Computed values

Q: What does r2SCAN+rVV10 give for AlPSe2S2 (space group P1) (spin-unpolarized)?
A: The E_f is -0.55 eV/atom.